formula & system & method & remark & result \\
\hline
hydroxylated monoclinic ZrO2(-111), with 4.5 bridging OH per nm² & reaction O-H* + Ru(chd)(CO)3 → O-Ru(CO)3(chd·H)* (Ru(chd)(CO)3 = tricarbonyl(1,3-cyclohexadiene)ruthenium), 1.33 nm² cell & ωB97M-V//r²SCAN+rVV10 & r2SCAN+rVV10 missed its lab check on barriers; a lower path may exist & E$_a$ from the adsorbed state 2.23 eV; energy of the transition state with respect to the separated reactants 1.32 eV \\
OH-terminated amorphous SiO$_2$ (4.1 OH nm⁻²) & reaction acetone → C3H6O* (in which the surface's O-Si bond parts), 1.45 nm² cell & rev-vdW-DF2//r²SCAN+rVV10 & r2SCAN+rVV10 missed its lab check on barriers; one patch of a glass that a learned potential made; the slab has a lower form & E$_a$ from the adsorbed state 2.02 eV; energy of the transition state with respect to the separated reactants 0.88 eV \\
otherwise H-terminated Si(001)-(2×1) & reaction GeCl4(g) → GeCl3* + Cl* (dissociative adsorption) at the two atoms of one dimer (bare Si and bare Si), 2.36 nm² cell & RPBE//r²SCAN+rVV10 & r2SCAN+rVV10 missed its lab check on barriers & activation barrier from the adsorbed state 0.23 eV; E$_{TS}$ − E(separated reactants) 0.52 eV; reverse barrier height E$_b$,rev 2.68 eV; effective energy barrier (largest climb from any state to any later state on the path) 0.52 eV \\
OH-terminated amorphous Al$_2$O$_3$ (7.2 OH nm⁻²) & reaction O-H* + Hf(MeCp)2Me2 → O-Hf(MeCp)Me2* + MeCpH (Hf(MeCp)2Me2 = dimethylbis(methylcyclopentadienyl)hafnium), 2.22 nm² cell & r²SCAN+rVV10 & this method missed its lab check on barriers; includes a surface proton's move; one patch of a glass that a learned potential made; the slab has a lower form & E$_a$ from the adsorbed state 0.86 eV \\
clean Ge(001)-(2×1) & reaction SiH4(g) → SiH3* + H* (dissociative adsorption) at the two atoms of one dimer (bare Ge and bare Ge), 2.56 nm² cell & RPBE//r²SCAN+rVV10 & r2SCAN+rVV10 missed its lab check on barriers & activation barrier from the adsorbed state 0.54 eV; E$_{TS}$ − E(separated reactants) 0.75 eV; reverse barrier height E$_b$,rev 1.59 eV; effective energy barrier (largest climb from any state to any later state on the path) 0.75 eV \\
Cu2O(100) with 5.6 bridging OH per nm² (a model of copper's native oxide) & reaction Ru(dmpd)2 → C14H21Ru* + H* (by C-H scission; Ru(dmpd)2 = bis(2,4-dimethylpentadienyl)ruthenium), 1.43 nm² cell & optB88-vdW//r²SCAN+rVV10 & r2SCAN+rVV10 missed its lab check on barriers & E$_a$ from the adsorbed state 1.52 eV; energy of the transition state with respect to the separated reactants 0.51 eV \\
Cl-covered Si$_{0.5}$Ge$_{0.5}$(100) surface (2×1, 1 Cl on each dimer atom) & etch step (*Ge)(*Si)(*SiCl)GeCl + HCl(g) → (*Ge)(*SiCl)GeCl2 + *SiH (HCl breaking the Ge-Si back bond), at the Ge that starts bonded to Cl at 2.16, Si at 2.41, Si at 2.47 and Ge at 2.44 Å, whose 2.41 Å bond breaks, 1.22 nm² cell & HSE06-D3(BJ)//r²SCAN+rVV10 & r2SCAN+rVV10 missed its lab check on barriers; a higher saddle may lie on the way; a lower path may exist; one random arrangement of the alloy; other bonds change too & energy barrier from the adsorbed reactants to the transition state 1.99 eV; energy of the transition state with respect to the infinitely separated reactants 1.82 eV; overall reaction barrier, taken as the greatest climb from any state to one after it 1.99 eV \\
OH/NH-terminated β-Si$_3$N$_4$(0001) (6.0 OH/nm², 6.0 NH/nm²) & etch step (*N)SiF3 + HCl(g) → *NH + SiClF3(g) (HCl breaking the last Si-N back bond; once the site has reacted with 2 HF), 1.50 nm² cell & HSE06-D3(BJ)//r²SCAN+rVV10 with a CCSD(T) cluster correction & r2SCAN+rVV10 missed its lab check on barriers; the reference surface relaxed to a lower form; the surface is metastable, as it has a lower form & energy barrier from the adsorbed reactants to the transition state 1.24 eV; energy of the transition state with respect to the infinitely separated reactants 0.81 eV; E$_a$,rev (from adsorbed products) 1.26 eV \\